Computed values

When TaWMo₂C₄ in #187 (under uniaxial strain of +1.5% in the [11̄00] direction) is calculated with AM05, the density of states within about 0.2 eV of the Fermi level is 0.297 states/eV per atom.
When rock-salt ScP (pressurized to 12 GPa) is calculated with DFT (PBEsol), the density of states within about 0.2 eV of the Fermi level is 0.134 states/eV per atom.
When Mg₃Cu₃As₄ in #215 is calculated with DFT (PBEsol), the density of states within about 0.2 eV of the Fermi level is 0.475 states/eV per atom, the shear modulus (Hill average) is 13.11 GPa, the Young's modulus (Hill average) is 37.07 GPa, the elastic constant C11 is 94.25 GPa, the elastic constant C12 is 60.74 GPa and the elastic constant C44 is 11.11 GPa.
When white tin (Sn) is calculated with PBEsol+D3(BJ), the density of states within about 0.2 eV of the Fermi level is 0.467 states/eV per atom and the mean Fermi velocity is 12.94 10⁵ m/s.
When AgCu₄Al₅ in #12 (under uniaxial strain of +1.2% in the [010] direction) is calculated with DFT (PBEsol), the density of states within about 0.2 eV of the Fermi level is 0.210 states/eV per atom.
When Co₄SiGe in #187 is calculated with DFT (PBEsol), the density of states within about 0.2 eV of the Fermi level is 0.977 states/eV per atom.
We ran PBE+D3(BJ) on Ga₃AlN₃P in #156 (under biaxial strain of -0.75% in the (0001) plane) and found that its density of states within about 0.2 eV of the Fermi level is 0.060 states/eV per atom.
We ran r2SCAN meta-GGA on CoNiAl₂ in #4 and found that its density of states within about 0.2 eV of the Fermi level is 0.734 states/eV per atom.